Computed values

At the PBE+D3(BJ) level, Al4SeS3 in P3m1, trigonal shows a lattice constant a of 3.588 Å and a lattice constant c of 15.89 Å.

At the PBEsol level, Ge(Sb) in half-Heusler NiMnSb in F-43m, cubic (Ge doping level: 25%) shows a lattice constant a of 5.740 Å, a mean distance between the dopant and its 4 nearest neighbours of 2.424 Å and a relative change in volume per atom of -4.048 %.

According to PBEsol, Mo substituting for Nb (next to 3 C and 3 N) in Nb3CN2 in P-6m2 (1 in 12) has a lattice constant a of 2.953 Å, a lattice constant c of 8.534 Å, a mean distance between the dopant and its 6 nearest neighbours of 2.207 Å and a relative change in volume per atom of -0.793 %.

At the r2SCAN level, Te(As) (next to 3 Al and 1 Ga) in Ga2AlAs3 in P21, monoclinic (1 out of 12) shows a lattice constant a of 4.096 Å, a b lattice parameter of 6.619 Å, a lattice constant c of 10.60 Å, a mean distance between the dopant and its 4 nearest neighbours of 2.699 Å and a relative change in volume per atom of 3.144 %.

At the PBEsol level, In4Al2P3Sb3 in P3m1, trigonal shows a lattice constant a of 4.299 Å and a lattice constant c of 21.09 Å.

At the PBE level, LiNO2 in Imm2, orthorhombic shows a lattice constant a of 3.288 Å, a b lattice parameter of 5.144 Å, a lattice constant c of 5.059 Å, a theoretical density of 2.055 g/cm3, an average nearest-neighbor distance ⟨d_NN⟩ of 1.521 Å and a mean separation ⟨d⟩ between lithium and its 7 closest neighbors of 2.294 Å.

According to PBEsol, Hg(Ga) in GaAlP2 in P-4m2, tetragonal (1 out of 8) has a lattice constant a of 3.873 Å, a lattice constant c of 5.471 Å, a mean distance between the dopant and its 4 nearest neighbours of 2.500 Å and a relative change in volume per atom of 1.140 %.

According to PBE, Al(Si) (4-fold site) in Sn2GeSi3N8 in Imm2, orthorhombic (1 out of 6) has a lattice constant a of 5.924 Å, a b lattice parameter of 5.975 Å, a lattice constant c of 8.366 Å, a mean distance between the dopant and its 4 nearest neighbours of 1.960 Å and a relative change in volume per atom of 1.489 %.

At the PBEsol level, AlGaN2 in P3m1, trigonal shows a lattice constant a of 3.147 Å, a lattice constant c of 10.18 Å, a theoretical density of 4.744 g/cm3, an average nearest-neighbor distance ⟨d_NN⟩ of 1.911 Å and a shortest interatomic distance of 1.898 Å.

At the PBEsol level, Cu(Zn) in sphalerite (zinc sulphide) (1 out of 16) shows a lattice constant a of 5.346 Å, a mean distance between the dopant and its 4 nearest neighbours of 2.266 Å and a relative change in volume per atom of -0.850 %.

According to PBEsol, Na(Ba) (site 1 of 3) in Ba5SrO6 in C2/m, monoclinic (1 out of 10) has a lattice constant a of 19.97 Å, a b lattice parameter of 3.831 Å, a lattice constant c of 6.660 Å, a mean distance between the dopant and its 6 nearest neighbours of 2.785 Å and a relative change in volume per atom of -2.329 %.

At the r2SCAN level, Al(Si) (site 1 of 8) in TaNbSi4 in P2, monoclinic (Al doping level: 4.17%) shows a lattice constant a of 4.794 Å, a b lattice parameter of 8.295 Å, a lattice constant c of 6.588 Å, a mean distance between the dopant and its 14 nearest neighbours of 2.857 Å and a relative change in volume per atom of 0.501 %.